At the RPBE level, interstitial O at the asymmetric 40.5° grain boundary (5 -14 3)/(-5 -13 6) (Σ23) in bcc Mo (site ranked 82 of 86 from the most stable by a learned potential, 0.66 solute atoms per nm²) (remark: not checked against measurements) shows a segregation energy, E_seg = E(segregated) − E(most stable site in bulk Mo) of -0.33 eV.